cubic rocksalt (B1) Al0.67Sc0.33N with zinc and hafnium substituting 2.08% and 2.08% of the cations, respectively, unstressed, disorder represented by a single Al30Sc16HfZnN48 quasirandom cell by LDA (remark: not checked against measurements) -> cell length a 4.194 Å
layered hexagonal (held flat) GaN with Cr on 8.33% of the cation sites, stress-free, one quasi-random Ga44Cr4N48 cell by PBEsol (remark: not checked against measurements) -> cell length a 3.326 Å, c-axis length 4.638 Å
rutile-structured TiO2 with 1 magnesium substituted for titanium and 1 missing oxygen atom per 8 formula units, most stable structure found, P1 symmetry, (110) film epitaxially constrained to MoO2, axes referred to ideal rutile with a ≤ b by PBEsol (remark: not checked against measurements; for one orientation of the dopants; the film keeps a shear from its dopants' order) -> a-axis length 4.787 Å, cell length b 4.799 Å, cell length c 2.774 Å
rutile TiO2 with 2 Zn for Ti and 4 Ta for Ti in 12 formula units, lowest arrangement found, stress-free, space group Cmmm, the ideal rutile cell's axes a ≤ b by PBEsol (remark: not checked against measurements) -> a-axis length 4.659 Å, cell length b 4.659 Å, cell length c 3.008 Å, formula-unit volume 32.65 Å^3, largest departure of a unit-cell angle from 90° 0.4 degrees
cubic rocksalt (B1) ZnO with lithium and yttrium substituting 25% and 25% of the cations, respectively, unstressed, disorder represented by a single Zn24Li12Y12O48 quasirandom cell by LDA (remark: not checked against measurements) -> cell length a 4.367 Å
cubic rocksalt (B1) AlN with magnesium and tin substituting 16.7% and 16.7% of the cations, respectively, unstressed, disorder represented by a single Al32Mg8Sn8N48 quasirandom cell by PBEsol (remark: not checked against measurements) -> cell length a 4.199 Å
layered hexagonal GaN co-doped with 12.5 cat% Mg and 12.5 cat% Sn, held flat, unstressed, disorder represented by a single Ga36Mg6Sn6N48 quasirandom cell by r2SCAN (remark: not checked against measurements) -> cell length a 3.382 Å, c-axis length 4.706 Å
(111) BaTiO3/BaSnO3 perovskite SL, 2/2 cation-layer stacking, stress-free, R-3m symmetry, a_pc ≤ b_pc ≤ c_pc by LDA (remark: not checked against measurements) -> a-axis length 4.011 Å, cell length b 4.011 Å, cell length c 4.011 Å, formula-unit volume 64.52 Å^3, average cation–anion–cation bond angle between linked octahedra 179.9 degrees
BaO:Mg (rock salt, 1 Mg_Ba in 16 f.u.), equilibrium R3m lattice, pseudocubic axes a, b, c from shortest to longest by PBEsol (remark: not checked against measurements) -> a-axis length 5.464 Å, cell length b 5.464 Å, cell length c 5.464 Å, formula-unit volume 40.77 Å^3, largest departure of a unit-cell angle from 90° 0.3 degrees
polar o-HfO2 co-doped on the cation sublattice with Si (3.12%) and Ce (3.12%), unstressed, disorder represented by a single Hf30SiCeO64 quasirandom cell by r2SCAN (remark: not checked against measurements) -> cell length a 5.271 Å, b-axis length 5.027 Å, c-axis length 5.062 Å
perovskite SrTiO3 with 1 Na for Sr and 1 Nb for Ti in 8 formula units, one quasi-random cell, stress-free, space group Cm, pseudocubic axes a ≤ b ≤ c by PBEsol (remark: not checked against measurements) -> a-axis length 3.895 Å, cell length b 3.902 Å, cell length c 3.902 Å, formula-unit volume 59.29 Å^3, average cation–anion–cation bond angle between linked octahedra 169.0 degrees, largest departure of a unit-cell angle from 90° 0.1 degrees
layered hexagonal AlN co-doped with 25 cat% Zn and 8.33 cat% Mo, held flat, unstressed, disorder represented by a single Al32Zn12Mo4N48 quasirandom cell by r2SCAN (remark: not checked against measurements; an electronic state is unsure) -> cell length a 3.338 Å, c-axis length 4.329 Å